With HSE06, we obtain for neutral Cs_i in CsLiTeCl6 (space group P312) (27 atoms per supercell, pure elements as reference) (remark: doubtful: it includes the strain energy of another functional's geometry) an energy of formation of -1.01 eV.